PBEsol gives a foreign Au atom on the (111) crystal face of Cu (Fm-3m) (Au adatom in a terrace hcp hollow of the unreconstructed stepped (332) surface, 11.7 Å terraces separated by close-packed B steps with triangular microfacets, one adatom per 7.6 Å of step) (remark: not checked against measurements; on a coarse k-mesh) an E − E(adatom at its most stable terrace site) of 0.00 eV.